Calculations on ScZr2P2 (P4/mbm, No. 127) with r²SCAN yield a mean Bader charge (Sc) of 1.31 e, a mean Bader charge (Zr) of 1.20 e and a mean Bader charge (P) of -1.85 e. Calculations on Ba3LaAg4 (P4/mmm, No. 123) with r²SCAN yield a mean Bader charge (Ba) of 1.12 e, a mean Bader charge (La) of 1.36 e and a mean Bader charge (Ag) of -1.18 e. Calculations on ZrNb2B6 (P6/mmm) with r²SCAN yield a mean Bader charge (Zr) of 1.65 e, a mean Bader charge (Nb) of 1.39 e and a mean Bader charge (B) of -0.74 e. Calculations on C12H17ClN3O6 (Fdd2, No. 43) with r2SCAN+rVV10 yield a mean Bader charge (C) of 0.22 e, a mean Bader charge (H) of 0.10 e, a mean Bader charge (O) of -0.87 e, a mean Bader charge (N) of -0.76 e and a mean Bader charge (Cl) of 3.26 e. With r²SCAN, we obtain for Zr2PdZn2 (P4/mbm, No. 127) a mean Bader charge (Zr) of 1.47 e, a mean Bader charge (Pd) of -1.17 e and a mean Bader charge (Zn) of -0.89 e. With r2SCAN+rVV10, we obtain for MnCr2Te6 (C2/m, No. 12) a mean Bader charge (Mn) of 0.82 e, a mean Bader charge (Cr) of 0.94 e and a mean Bader charge (Te) of -0.45 e. With r²SCAN, we obtain for Cu2PtGa (F-43m, No. 216) a mean Bader charge (Cu) of 0.18 e, a mean Bader charge (Pt) of -1.01 e and a mean Bader charge (Ga) of 0.64 e. Calculations on K2CaP2O7 (P21/c, No. 14) with r²SCAN yield a mean Bader charge (K) of 0.88 e, a mean Bader charge (Ca) of 1.67 e, a mean Bader charge (P) of 3.85 e and a mean Bader charge (O) of -1.59 e. Calculations on TaRh6In5 (Cmmm, No. 65) with r²SCAN yield a mean Bader charge (Ta) of 1.52 e, a mean Bader charge (Rh) of -0.78 e and a mean Bader charge (In) of 0.63 e. With r2SCAN+rVV10, we obtain for K2CuSb (Cmcm, No. 63) a mean Bader charge (K) of 0.74 e, a mean Bader charge (Cu) of -0.26 e and a mean Bader charge (Sb) of -1.22 e. Calculations on EuHf(PO4)2 (C2/m, No. 12) with r²SCAN yield a mean Bader charge (Eu) of 1.72 e, a mean Bader charge (Hf) of 2.83 e, a mean Bader charge (P) of 3.89 e and a mean Bader charge (O) of -1.54 e. With r²SCAN, we obtain for PtCuZn2 (P4/mmm, No. 123) a mean Bader charge (Pt) of -0.95 e, a mean Bader charge (Cu) of 0.08 e and a mean Bader charge (Zn) of 0.43 e. Calculations on LaCo2Si2 (P4/nmm, No. 129) with r²SCAN yield a mean Bader charge (La) of 1.49 e, a mean Bader charge (Co) of -0.60 e and a mean Bader charge (Si) of -0.15 e. With r2SCAN+rVV10, we obtain for Na3Tl3CdCl8 (R-3m, No. 166) a mean Bader charge (Na) of 0.88 e, a mean Bader charge (Tl) of 0.73 e, a mean Bader charge (Cd) of 1.21 e and a mean Bader charge (Cl) of -0.76 e. With r2SCAN+rVV10, we obtain for Rb2PtI2Br4 (I4/mmm, No. 139) a mean Bader charge (Rb) of 0.86 e, a mean Bader charge (Pt) of 0.49 e, a mean Bader charge (I) of -0.26 e and a mean Bader charge (Br) of -0.42 e. With r²SCAN, we obtain for Bi3SnO7 (C2221) a mean Bader charge (Bi) of 2.05 e, a mean Bader charge (Sn) of 2.57 e and a mean Bader charge (O) of -1.24 e. Calculations on TcCl4 (Pbca) with r2SCAN+rVV10 yield a mean Bader charge (Tc) of 1.67 e and a mean Bader charge (Cl) of -0.42 e. With r2SCAN+rVV10, we obtain for Rb3Y2HfS6 (C2/m) a mean Bader charge (Rb) of 0.78 e, a mean Bader charge (Y) of 1.96 e, a mean Bader charge (Hf) of 2.18 e and a mean Bader charge (S) of -1.41 e. With r2SCAN+rVV10, we obtain for AgTa4S8 (Pm, No. 6) a mean Bader charge (Ag) of 0.47 e, a mean Bader charge (Ta) of 1.80 e and a mean Bader charge (S) of -0.96 e. Calculations on Sc12Fe6Al (Im-3, No. 204) with r²SCAN yield a mean Bader charge (Sc) of 1.19 e, a mean Bader charge (Fe) of -1.89 e and a mean Bader charge (Al) of -2.93 e. With r²SCAN, we obtain for Y2Al3Sn4 (Cmce, No. 64) a mean Bader charge (Y) of 1.59 e, a mean Bader charge (Al) of 0.85 e and a mean Bader charge (Sn) of -1.43 e. Calculations on KNaGeF6 (Pnma, No. 62) with r²SCAN yield a mean Bader charge (K) of 0.92 e, a mean Bader charge (Na) of 0.92 e, a mean Bader charge (Ge) of 2.79 e and a mean Bader charge (F) of -0.77 e. With r²SCAN, we obtain for TiZn3 (Pmmn, No. 59) a mean Bader charge (Ti) of 1.30 e and a mean Bader charge (Zn) of -0.43 e. With r²SCAN, we obtain for BaAgIn5 (P4/mmm, No. 123) a mean Bader charge (Ba) of 1.04 e, a mean Bader charge (Ag) of -0.58 e and a mean Bader charge (In) of -0.09 e. Calculations on Rb3K2CuSb2 (R-3m) with r2SCAN+rVV10 yield a mean Bader charge (Rb) of 0.71 e, a mean Bader charge (K) of 0.72 e, a mean Bader charge (Cu) of -0.36 e and a mean Bader charge (Sb) of -1.59 e. Calculations on C11H11NOS2 (P-1, No. 2) with r2SCAN+rVV10 yield a mean Bader charge (C) of 0.11 e, a mean Bader charge (H) of 0.09 e, a mean Bader charge (O) of -1.17 e, a mean Bader charge (N) of -1.33 e and a mean Bader charge (S) of 0.12 e. Calculations on CoNi3Pd (P21/m, No. 11) with r²SCAN yield a mean Bader charge (Co) of 0.22 e, a mean Bader charge (Ni) of 0.02 e and a mean Bader charge (Pd) of -0.29 e. Calculations on C19H15O2P (P-1, No. 2) with r2SCAN+rVV10 yield a mean Bader charge (C) of -0.04 e, a mean Bader charge (H) of 0.10 e, a mean Bader charge (P) of 1.72 e and a mean Bader charge (O) of -1.24 e. Calculations on Fe2Pd9Au (P4/mmm, No. 123) with r²SCAN yield a mean Bader charge (Fe) of 0.86 e, a mean Bader charge (Pd) of -0.17 e and a mean Bader charge (Au) of -0.20 e. With r2SCAN+rVV10, we obtain for C3H6AgClN4 (Pnma, No. 62) a mean Bader charge (Ag) of 0.46 e, a mean Bader charge (C) of 0.48 e, a mean Bader charge (N) of -0.46 e, a mean Bader charge (H) of 0.10 e and a mean Bader charge (Cl) of -0.66 e. With r²SCAN, we obtain for MgMn3Pd6 (P-1) a mean Bader charge (Mg) of 1.59 e, a mean Bader charge (Mn) of 0.83 e and a mean Bader charge (Pd) of -0.68 e. With r2SCAN+rVV10, we obtain for MnTi2S6 (P-3m1, No. 164) a mean Bader charge (Mn) of 1.35 e, a mean Bader charge (Ti) of 1.85 e and a mean Bader charge (S) of -0.84 e.